We ran r²SCAN ΔSCF on Hf on Al's site next to a vacancy of O in alpha-Al2O3 in R-3c (charge +1, atom: Hf with 5 O at 1.99 to 2.27 Å, part of the defect) (remark: such values missed their lab check, which had only other elements; the frozen core may make Hf's shifts 10 to 20% too large) and found that its core-level Hf 4f binding-energy shift (relative to Hf on Al's site at charge +1) is -0.25 eV, its initial-state part of the Hf 4f shift (relative to Hf on Al's site at charge +1) is 0.19 eV and its final-state (screening) part of the Hf 4f shift (relative to Hf on Al's site at charge +1) is -0.44 eV. We ran r²SCAN ΔSCF on HSE06 geometries on a Hf atom (bonded to 6 O at 2.00 to 2.25 Å; 2.3 Å from the defect's centre; 4.0 Å into the monoclinic HfO2 from the interface) at an O vacancy (charge +2; 5.9 Å into the monoclinic HfO2 from the interface) in a stack of monoclinic HfO2(001) on amorphous SiO2 (remark: atoms' shifts narrowly missed their lab check; one small model of the interface; the frozen core made Hf's shifts 21% too large in test molecules) and found that its core-level Hf 4f binding-energy shift (relative to the mean line inside the monoclinic HfO2 without the defect) is 0.56 eV.